Calculated properties

transition-state theory on r2SCAN+rVV10 gives the reaction MoOCl4* + H2 → MoHOCl3* + HCl on MoCl4* + Cl* on a-Ta2O5 (from MoCl5, 4.7 OH/nm², one O moved from the surface to Mo on relaxation) (10 Pa gas pressure, 1.27 nm² cell) (remark: not checked against measurements; one patch of a glass that a learned potential made; the precursor's own reaction is doubtful; the reference surface relaxed to a lower form; the slab has a lower form) a log10 of the site-normalised net rate (s⁻¹) at 150 °C, parallel reactions not considered of -10.4, a log10 of the site-normalised net rate (s⁻¹) at 250 °C, parallel reactions not considered of -7.9, a log10 of the site-normalised net rate (s⁻¹) at 350 °C, parallel reactions not considered of -6.2 and a log10 of the site-normalised net rate (s⁻¹) at 450 °C, parallel reactions not considered of -5.0.
rev-vdW-DF2//r2SCAN+rVV10 predicts that the reaction O-H* + Hf(MeCp)2Me(OMe) → O-Hf(MeCp)2Me* + MeOH (Hf(MeCp)2Me(OMe) = methoxo(methyl)bis(methylcyclopentadienyl)hafnium) at a full inhibitor layer of acetylacetone (enol) (bound by Hacac + OH* → C5H7O2* + H2O; 3.3 per nm²), less one molecule per cell, on non-crystalline HfO2 with 6.7 surface OH groups per square nanometer (1.19 nm² of surface per supercell) (remark: not checked against measurements; a spectator ligand has slipped on or left its metal; one patch of a glass that a learned potential made) has a transition-state energy relative to the separated reactants of 1.54 eV, a ΔE‡ (from the adsorbed state) of 2.30 eV and a shift of the transition-state energy by the inhibitor, inhibited less uninhibited surface, each at its best site of 2.03 eV.
r2SCAN-D4/SMD//B3LYP-D4 predicts that neutral aqueous hydrolysis of Ge(OH)3–SiH3 (a cluster mimicking SiGe) at the Ge–Si bond (associative reaction in pure water with 3 more waters included explicitly) (remark: this method missed its lab check; in ωB97M-V/SMD it lies below a neighboring minimum, so is no barrier from that side) has a first transition-state Gibbs energy referenced to infinitely separated reactants (germanium–oxygen bond formation and 2 hydrogen transfers, 25 °C) of 61.2 kJ mol⁻¹ and a free energy at 25 °C of the third activated complex (2 hydrogen transfers) with the separated reactants taken as zero of 146.8 kJ mol⁻¹.
HSE06 ΔSCF on r2SCAN+rVV10 geometries gives an F atom (bonded to C; one of 7 alike) of intact adsorbed octafluorocyclobutane on clean (0001)-oriented α-Al2O3 surface (areal coverage of 0.73 per square nanometer) (remark: its lab check passed, but had no case like this; less sure, as electrons probably drifted into a level that the hole pulls down) a F 1s binding energy (referenced to the vacuum level of the adsorbate-free surface, calibrated to one measured line) of 694.72 eV.
r2SCAN with HSE06 band edges predicts that interstitial Mo in cubic BAs [F-43m] (remark: a lower state may be missing; less sure for a partly filled d or f shell; a charge may not be stable) has an E(2+/+) - E_VBM of 0.08 eV and an E_CBM - E(2+/+) of 1.75 eV.
detailed balance with unit sticking on r2SCAN+rVV10//rev-vdW-DF2 gives SiBr2I2 on the Si-terminated (10-12) surface of TaSi2 (remark: the same calculation in rev-vdW-DF2 missed its lab check on binding energies) a base-10 logarithm of the desorption rate constant in s⁻¹ at 200 °C of 11.2, a base-10 logarithm of the desorption rate constant in s⁻¹ at 300 °C of 12.2 and a base-10 logarithm of the desorption rate constant in s⁻¹ at 400 °C of 12.9.
r2SCAN+rVV10 gives wurtzite GaN co-doped with Mg on 8.33% of cation sites and O on 8.33% of anion sites (zero pressure, one Ga44Mg4N44O4 SQS, single-domain state) a clamped-ion piezoelectric stress constant e33 of -0.79 C m⁻², an internal-strain contribution to the piezoelectric constant e33 of 1.68 C m⁻² and a C33 at fixed internal atomic coordinates of 439 GPa.
optB88-vdW//rev-vdW-DF2 gives CH2NC(CH3)NCH2* dissociation to CH2NC(CH3)NCH* + H* on Ni-terminated δ-Ni2Si(100) (cell axes ordered b < a < c) (remark: the same calculation in rev-vdW-DF2 missed its lab check) a barrier height from the adsorbed reactant to the transition state of 0.99 eV.
LAK on r2SCAN geometries gives a Ga atom (bonded to 4 O at 1.83 to 1.91 Å) in a-InGaZnO4 at a low density of 5.53 g/cm³ (quenched structure 7, no defects) (remark: such values missed their lab check; a learned potential made the glass) a gallium-71 quadrupolar coupling C_Q of -18.4 MHz.
ωB97M-V/C-PCM//B3LYP-D4 predicts that the aqueous cleavage of the Si-N bond of Si(OH)2-NH in the ring Si(OH)2NH(SiH2NH)2 (a cluster model of silicon nitride) by F⁻ (3 extra explicit H2O, [etchant] = 1 M, associative pathway) (remark: this method missed its lab check; in ωB97M-V/SMD it lies below a neighboring minimum, so is no barrier from that side) has a relative Gibbs energy of TS3 (Si-N scission and H transfer, 25 °C, separated reactants = 0) of 58.6 kJ mol⁻¹.
B2GP-PLYP-D3(BJ)//ωB97X-D3(BJ) predicts that the gas-phase dissociative ionization e⁻ + WCp(CO)2 → W(CO)2 + Cp⁺ + 2 e⁻ (remark: not checked against measurements; a ground state's spin is unsure) has a thermodynamic threshold energy at 0 K of 13.13 eV.
HSE06 on r2SCAN+rVV10 geometries predicts that cation-codoped polar orthorhombic Hf0.5Zr0.5O2 containing Ga (12.5% of cation sites) and Ta (12.5% of cation sites) (no applied stress, one quasirandom Hf12Zr12Ga4Ta4O64 supercell, single-domain homogeneous reversal by way of the T phase (P4_2/nmc)) (remark: the tetragonal structure is distorted) has a computed electronic band gap (at the transition state) of 5.34 eV.
RPBE//rev-vdW-DF2 predicts that the reaction Al(EtCp)I2* → AlI2* + (EtCp)* on Al/Co-terminated CoAl(110) (remark: this method puts whole depositions too far uphill; a bond is so stretched that an adsorbate may be little more than its pieces) has a reaction energy E_rxn, non-interacting separate adsorbates of -0.23 eV.
r2SCAN+rVV10 gives the reaction Si-O + NH3 → Si-NH2 + H-O of one molecule with one Si-O bond in porous carbon-doped oxide (SiCOH) with a methyl-to-silicon ratio of 2:3 (Si27C18O45H54 supercell) (at the bond with the most stable TS found) (remark: barely checked against measurements; the glass is a bond-switching model; probably about 0.2 eV too low, to judge by coupled cluster on molecules) an activation energy relative to the molecule's lowest-energy state next to the bond of 1.10 eV.
binary-encounter-Bethe (BEB) theory on Hartree-Fock orbitals with an ωB97M-V threshold predicts that gaseous Ti(NMe2)3 (name: tris(dimethylamido)titanium) (remark: not checked against measurements; Hartree-Fock's electronic state may differ from DFT's) has a Maxwell-averaged electron ionisation rate coefficient ⟨σv⟩ at Te = 2 eV of 1.4e-15 m³/s, a Maxwell-averaged electron ionisation rate coefficient ⟨σv⟩ at Te = 3 eV of 7.6e-15 m³/s, a Maxwell-averaged electron ionisation rate coefficient ⟨σv⟩ at Te = 5 eV of 4e-14 m³/s and a Maxwell-averaged electron ionisation rate coefficient ⟨σv⟩ at Te = 10 eV of 1.9e-13 m³/s.
r2SCAN + T-matrix and Boltzmann transport gives the O vacancy in α-Ga2O3 (electrically neutral, 1x10^20 defects/cc) (remark: this method missed its lab check; the change in the bonds probably reaches beyond the atoms calculated; a lower structure may have been missed; this charge state may not be the stable one) an avg. phonon-defect relaxation rate 1/τ_def (f = 1.5 THz) of 100 ns⁻¹, an avg. phonon-defect relaxation rate 1/τ_def (f = 2 THz) of 6.2 ns⁻¹, an avg. phonon-defect relaxation rate 1/τ_def (f = 3 THz) of 30 ns⁻¹, an avg. phonon-defect relaxation rate 1/τ_def (f = 4 THz) of 60 ns⁻¹, an avg. phonon-defect relaxation rate 1/τ_def (f = 6 THz) of 80 ns⁻¹ and an avg. phonon-defect relaxation rate 1/τ_def (f = 8 THz) of 92 ns⁻¹.
HSE06 + Boltzmann transport with a constant relaxation time gives orthorhombic Pd2In [Pnma, orthorhombic] (after r2SCAN structural relaxation, unit cell with b < a < c) (remark: the same calculation in r2SCAN missed its lab check on Hall coefficients for a constant mean free path; the mean Hall coefficient's sign depends on the scattering that is assumed; so anisotropic that a polycrystal's value can lie far from the mean) a normal Hall coefficient at 295 K (low field along a, negative for n-type conduction) of 0.860 ×10⁻¹⁰ m³/C, an ordinary RH at 295 K (H ∥ b, low-field limit, negative if electron-like) of -1.39 ×10⁻¹⁰ m³/C, a 295 K low-field ordinary Hall coefficient (B along c, electrons negative, holes positive) of 1.33 ×10⁻¹⁰ m³/C and an orientation-averaged normal Hall coefficient at 295 K (low field, negative for n-type conduction) of 0.266 ×10⁻¹⁰ m³/C.
DFT-LDA gives perovskite CaTiO3:La,Al (4 La_Ca + 4 Al_Ti per 8 f.u.) (one quasirandom arrangement, vanishing stress tensor, sp. gr. P1, pseudocubic directions labeled so that a ≤ b ≤ c) (remark: the same calculation in PBEsol on the r2SCAN+rVV10 structure missed its lab check) an electronic dielectric constant along a of 5.26, an optical dielectric constant along the b axis of 5.25 and an ε∞ (E ∥ c) of 5.32.
PBEsol ΔSCF on r2SCAN+rVV10 geometries gives an N atom (in C4H12N2Si; bonded to 2 C and Si, and to Al of the surface) of reacted SiH2(NMe2)2 (split into C4H12N2Si (on Al and Ru) and 2 × H (on Ru)) on pristine RuAl(110) (areal coverage of 1.00 per square nanometer) (remark: not checked against measurements; other products may be lower) a core-level N 1s binding-energy shift (relative to N bonded to 2 C and Si in gaseous SiH2(NMe2)2, after adding the adsorbate-free surface's work function) of -0.59 eV.
RPBE//rev-vdW-DF2 gives the reaction CHCNCH* → CHCNC* + H* on Al/Ir-terminated IrAl(110) a barrier height from the adsorbed reactant to the transition state of 1.42 eV.
r2SCAN+rVV10 predicts that a freestanding ZrO2 membrane with (010) faces and 6 cation layers, derived from the monoclinic P21/c polymorph (1×2 in-plane supercell, unpassivated) (remark: not checked against measurements) has an interlayer spacing between cation layers 1 and 2 (numbered from the surface, averaged over both faces) of 2.410 angstrom, an interlayer spacing between cation layers 2 and 3 (numbered from the surface, averaged over both faces) of 2.669 angstrom and an interlayer spacing between cation layers 3 and 4 (numbered from the surface, averaged over both faces) of 2.598 angstrom.
r2SCAN+rVV10 gives a surface Mo atom (bonded to 10 Mo, and to C, O and Co of the adsorbate; 0.1 Å above the adsorbate-free surface's top heavy atom) beside the adsorbed product of the step Co(C5H5)(CO)* → Co(C5H5)* + CO* (earlier: CoCp(CO)2 dissociates at its bond to CO) on adsorbate-free Mo (110) facet (areal coverage of 0.89 per square nanometer) (remark: the product may have lower forms) a smallest bond length d(Mo–Mo) of 2.70 angstrom, a longest Mo–Mo bond length of 3.24 angstrom, a surface–adsorbate Mo–C bond length of 2.35 angstrom, a surface–adsorbate Mo–O bond length of 2.36 angstrom and a surface–adsorbate Mo–Co bond length of 2.85 angstrom.
CCSD(T)//ωB97X-D3(BJ) predicts that the gas-phase DEA reaction PCl2 + e⁻ → PCl⁻ + Cl (remark: not checked against measurements) has a thermodynamic threshold energy at 0 K of 2.09 eV.
RPBE on rescaled r2SCAN geometries predicts that a pair of Mn atoms, each substituting for Al, in cubic Al [Fm-3m, cubic] (supercell of 108 sites, antiferromagnetically aligned pair, relaxed distance 4.87 Å, unrelaxed 4.88 Å, 2 shared host neighbours) (remark: the same calculation in r2SCAN missed its lab check on indium's pairs in Cu and Ag; takes r2SCAN's k-mesh correction, which is too large for this functional; may not be converged with the k-mesh) has a binding energy of the complex (positive if association is favoured) of 0.090 eV.
PBEsol on rescaled r2SCAN geometries gives a free-standing 0.76 nm thick (110) film of Cu [Fm-3m] (6 atomic layers, with 5.5 Cl atoms/nm² adsorbed in an ordered layer on the top face) an electronic density of states D(EF) per atom of the conducting material of 0.327 states/(eV atom).
transition-state theory with Eckart tunneling on ωB97M-V//ωB97X-D3(BJ) gives the gas-phase silylation Cu(iPr-amd) + Si2H6 → Cu(SiH3) + SiH3N(C(CH3)(NCH(CH3)2))(CH(CH3)2) (iPr-amd: N,N'-diisopropylacetamidinate) (remark: not checked against measurements; overstated, as the saddle lies below the reactants) a log10 of the high-pressure-limit rate constant (cm³ molecule⁻¹ s⁻¹) at 100 °C of -10.7, a log10 of the high-pressure-limit rate constant (cm³ molecule⁻¹ s⁻¹) at 200 °C of -11.7, a log10 of the high-pressure-limit rate constant (cm³ molecule⁻¹ s⁻¹) at 300 °C of -12.4 and a log10 of the high-pressure-limit rate constant (cm³ molecule⁻¹ s⁻¹) at 400 °C of -12.8.
transition-state theory on r2SCAN+rVV10 predicts that the reaction Si-O + H2O → Si-OH + H-O of one molecule with one Si-O bond in non-crystalline Si4O5N2 (attack on Si bonded to 3 O and 1 N, cleaving one 1.64 Å bond to O that bridges 2 Si at 94°, site chosen for low TS energy) (remark: not checked against measurements; a learned potential made the glass; may be several orders of magnitude too high; no tunnelling or back reaction) has a lg k at 25 °C (rate constant k in s⁻¹, reactant molecule already beside the bond) of 0.2 and a decadic logarithm of the rate in s⁻¹, normalised per bond, with the dissolved molecules in equilibrium with 1 bar of gas at 25 °C of 0.2.
r2SCAN-D4//ωB97X-D3(BJ) gives N-atom loss on electron ionization of gaseous NCO (products: CO⁺ + N + 2 e⁻) (parent molecule: the neutral radical of the isocyanato ligand) (remark: not checked against measurements) a thermodynamic threshold energy at 0 K of 16.71 eV.
LDA on r2SCAN geometries predicts that the extrinsic stacking fault (ESF) on (0001) in hexagonal CdSe [P63mc, hexagonal] has an electron potential energy discontinuity at the fault, positive if higher on the cation-face side of -0.057 eV.
B3LYP-D4/C-PCM predicts that the second intermediate in the aqueous cleavage of the Si-N bond of Si(NH2)2F-NH2 (a cluster model of silicon nitride) by HF with H3O⁺ (3 further explicit waters, etchant at 1 mol/L, its parts already together, associative path; at this point: adduct) has a Si(central)–N(leaving) bond length of 1.909 angstrom.
DFT (r2SCAN) gives an In atom (bonded to 5 O; 3.64 Å from the defect) at an O vacancy holding one H (charge -1; as H on metal; the missing O was bonded to 2 In and 1 Zn; nearest metals In at 1.6 Å, In at 2.1 Å, In at 2.2 Å, Zn at 2.6 Å and Zn at 3.1 Å) in amorphous In-Ga-Zn oxide (In:Ga:Zn = 3:1:1) (remark: such values missed their lab check, which had only other elements; a learned potential made the glass; it may ionize in a larger cell; metals trap two of the electrons, and in HSE06 such forms are almost never as stable as charge +1) a ¹¹⁵In C_Q of 185 MHz and an EFG asymmetry parameter η of 0.50.
DFT (PBEsol) gives Cl on O's site next to a vacancy of O in bixbyite In2O3 [Ia-3] (in the lowest form on its migration path) (remark: a rival form or path lies close; not checked against measurements) a defect relaxation volume in charge state +3 at EF = E_VBM of 16.0 Å3 and a ΔV_rel (q = +3, EF = EC) of 31.9 Å3.